Computed values

- ZrSn3S6Se2 (#156), As substituting for Se (next to 3 Zr), 1 out of 6: r²SCAN+D3(BJ) calculated occupied-unoccupied gap 0.000 eV, calculated largest E_g near the Fermi energy 0.285 eV
- In3GaSe4 (R3m), Br substituting for Se (site 3 of 4), 1 in 16: HSE06+D3(BJ) calculated occupied-unoccupied gap 0.000 eV
- dreyerite (BiVO4), Li substituting for vanadium, 25% Li-doped: DFT-PBEsol calculated occupied-unoccupied gap 0.190 eV
- W3MoS2Se6 (#187), neutral Se vacancy defect (site 2 of 3), cell size N_atoms = 36: DFT-PBEsol calculated occupied-unoccupied gap 0.212 eV
- chalcopyrite CuInTe2: AM05 calculated occupied-unoccupied gap 0.062 eV
- hexagonal InGaO3, Re substituting for Ga, 1 out of 6: DFT-r2SCAN calculated occupied-unoccupied gap 0.000 eV
- antiperovskite Sr3SnO (Pm-3m), Ge substituting for Sn, 1 in 7: DFT-HSE06 calculated occupied-unoccupied gap 0.190 eV
- cubic BaSnO3, S substituting for O, 4.17% S-doped: DFT (LDA) calculated occupied-unoccupied gap 0.000 eV
- Cu2InGaTe4 (I-42m), Si substituting for Ga, 1 in 4: SOGGA calculated occupied-unoccupied gap 0.000 eV
- alpha-MoO3 (Pnma), Au substituting for Mo, 25% Au: DFT-r2SCAN (remark: doubtful: the moment doesn't fit the electron count, so bands are partly filled on this k-mesh) calculated occupied-unoccupied gap 0.000 eV
- Al6C3N2 (#166), W substituting for Al (next to 1 N), 1 out of 24: CAM-B3LYP (remark: doubtful: the step to a band edge, which was taken from another method's bands, may not hold here) calculated occupied-unoccupied gap 0.000 eV
- PtGeS2Se (#12), neutral S vacancy defect (2-fold site), cell size N_atoms = 30: HSE03 calculated occupied-unoccupied gap 0.721 eV
- Ga2B5P6Sb (R3m), neutral Sb-on-Ga antisite (3-fold site), 42-atom cell: DFT (LDA) calculated occupied-unoccupied gap 0.000 eV
- SrV2O5 (#59): HISS calculated occupied-unoccupied gap 4.670 eV, max. atomic spin moment m_s 0.775 μB
- AsOF (#14), Mg substituting for As, 1 out of 8: DD-r²SCANH calculated occupied-unoccupied gap 4.303 eV, total magnetization of the cell 1 μB, max. atomic spin moment m_s 0.202 μB
- L12 Pd3Sn (Pm-3m), Li substituting for Pd, 1 in 24: vdW-DF-cx calculated occupied-unoccupied gap 0.000 eV